- LuZrCdTl5 in P4/mmm, compare: mixture: LDA against the same mixture relaxed again energy above the competing phase assemblage in the local-density approximation 14 meV per atom
- Zn3TeS2 in Cc: DFT (r2SCAN) r2SCAN-BTE κ_l ∥ a at 300 K 14.67 W/m-K, phonon thermal conductivity along b at 300 K from r²SCAN Boltzmann transport calculations 12.56 W/m-K, c-axis phonon thermal conductivity κ_ph at T = 300 K (Boltzmann transport equation, r²SCAN meta-GGA) 13.84 W/m-K, cutoff MFP giving half of the total lattice thermal conductivity at 300 K by the BTE with the r2SCAN meta-GGA 219.0 nm, average lattice thermal conductivity κ_L at 300 K without isotope scattering (Boltzmann transport equation, r2SCAN) 14.42 W/m-K, τ_4ph⁻¹/τ_tot⁻¹ for heat-carrying modes (r2SCAN-BTE, T = 300 K) 16.9 %
- PbZrS3 in Pnma, #62: r2SCAN+rVV10 ΔE_f -1.33 eV/atom
- LiAuGe2Cl6 in R-3, #148: DFT (r2SCAN) (remark: with spin-orbit coupling) formation energy ΔE_cp relative to the most competing phases 46 meV per atom
- YWO4 in Cmmm, #65: r2SCAN+U bulk modulus K 195 GPa
- In4S3 in Pnnm, #58: hybrid DFT (HSE06) calculated minimum direct band gap 1.13 eV, calculated band gap with SOC 1.13 eV
- GaAlP2 in I-42d, #122: DFT (r2SCAN) ΔE_f -0.63 eV/atom
- W3S4 in R-3, #148: DFT (r2SCAN) V/N 19.2 Å³/atom
- Mg2RhSi2 in C2/m, (001) surface: DFT (r2SCAN) work function φ 4.38 eV
- KMo3Te3 in P63/m: r2SCAN+rVV10 magnetic moment per atom 0.00 μ_B/atom
- Cs3KSn in I-43m, #217: DFT (r2SCAN) (remark: the magnetic order is undecided) magnetic moment per atom 0.05 μ_B/atom
- Rb4Zn9Sb14 in C2/c, #15: hybrid DFT (HSE06) V/N 30.3 Å³/atom